{"formula": "the reaction cyclo[C(C(CH)(CH3))CHCHC(CH3)(O)CHCH]* + O* → cyclo[C(C(CH)(CH3))CCHC(CH3)(O)CHCH]* + OH* on Ru(10-11)", "xc": "optB88-vdW//rev-vdW-DF2", "remark": "not checked against measurements", "reaction energy (each species adsorbed separately) [eV]": 0.22}